Simulation summary

compound, space group, system, functional, remark, result
monoclinic ScAlTa2O8, "P2/m, #10", "neutral point defect V_O (next to 1 Al and 2 Ta), 24-atom host supercell", LDA, -, computed maximum gap around the Fermi energy 1.908 eV; computed ε(lowest unoccupied) − ε(highest occupied) 0.032 eV
Ca2BiTaO6, R-3, "neutral Ca vacancy, 30-atom cell", DD-r2SCANH, doubtful, computed maximum gap around the Fermi energy 2.261 eV
cubic MgNbRuAl, "F-43m, #216", "neutral point defect Al_Nb, 32-atom host supercell", PBEsol, -, computed maximum gap around the Fermi energy 0.228 eV; computed ε(lowest unoccupied) − ε(highest occupied) 0.000 eV
tetragonal ordered Mo0.5W0.5O3, "P4mm, #99", "point defect Ta_W, 1/4 substitution", PBEsol, -, computed maximum gap around the Fermi energy 0.481 eV; computed ε(lowest unoccupied) − ε(highest occupied) 0.000 eV
tetragonal CdHgZn2Te4, "P-4m2, #115", "point defect Se_Te (next to 2 Hg and 2 Zn), 25% Se doping", RS-DDH, -, computed maximum gap around the Fermi energy 1.059 eV; computed ε(lowest unoccupied) − ε(highest occupied) 1.059 eV
double perovskite MgLa2GeO6, -, -, CAM-B3LYP, -, computed maximum gap around the Fermi energy 9.290 eV; computed ε(lowest unoccupied) − ε(highest occupied) 9.290 eV
monoclinic RbBe2F5, "C2, #5", "point defect Cs_Rb, 25% Cs doping", TASK, -, computed maximum gap around the Fermi energy 11.07 eV; computed ε(lowest unoccupied) − ε(highest occupied) 11.07 eV
orthorhombic BaPbO3, "Imma, #74", "point defect Se_O (5-fold site), 1/18 substitution", HSE06, -, computed maximum gap around the Fermi energy 0.576 eV; computed ε(lowest unoccupied) − ε(highest occupied) 0.576 eV